We ran binary-encounter-Bethe (BEB) theory on G0W0 levels//ωB97X-D3(BJ) on gaseous AsMe (name: methylarsenic) (remark: not checked against measurements) and found that its electron-impact ionization rate coefficient (Maxwellian electrons, kT = 2 eV) is 4.6e-16 m³/s, its electron-impact ionization rate coefficient (Maxwellian electrons, kT = 3 eV) is 2.9e-15 m³/s, its electron-impact ionization rate coefficient (Maxwellian electrons, kT = 5 eV) is 1.5e-14 m³/s and its electron-impact ionization rate coefficient (Maxwellian electrons, kT = 10 eV) is 6.6e-14 m³/s.